crystal & system & functional & remark & result \\
\hline
amorphous In-Zn oxide (In:Zn = 1:1) & In atom (bonded to 6 O at 2.04 to 2.49 Å), defect-free, quenched sample 4 & LAK on r²SCAN geometries & such values missed their lab check, which had only other elements; a learned potential made the glass & ¹¹⁵In quadrupolar coupling constant C_Q -349 MHz \\
low-density a-InGaZnO$_{4}$ (ρ = 5.53 g/cm³) & In atom (bonded to 5 O; 3.84 Å from the defect) at an O vacancy holding two H (charge 0; as two H on metals; the missing O was bonded to 2 In, 1 Ga and 1 Zn; nearest metals Ga at 1.7 Å, Zn at 2.1 Å, In at 2.5 Å, In at 2.8 Å and Ga at 2.9 Å) & LAK on r²SCAN geometries & such values missed their lab check, which had only other elements; a learned potential made the glass & ¹¹⁵In quadrupolar coupling constant C_Q 321 MHz \\
amorphous In-Ga-Zn oxide (In:Ga:Zn = 3:1:1) & In atom (bonded to 4 O and 1 H; to 5 O without the defect; 1.79 Å from the defect) at an O vacancy holding two H (charge 0; as two H on metals; the missing O was bonded to 2 In and 2 Zn; nearest metals Zn at 1.9 Å, In at 2.2 Å, Zn at 2.5 Å, In at 2.5 Å and Zn at 3.0 Å) & r²SCAN & such values missed their lab check, which had only other elements; a learned potential made the glass & ¹¹⁵In quadrupolar coupling constant C_Q 297 MHz; electric field gradient asymmetry parameter 0.70 \\
amorphous 2:1:2 indium-gallium-zinc oxide & In atom (bonded to 6 O at 2.08 to 2.50 Å), defect-free, quenched sample 3 & HSE06 on r²SCAN geometries & such values missed their lab check, which had only other elements; a learned potential made the glass & ¹¹⁵In quadrupolar coupling constant C_Q 222 MHz \\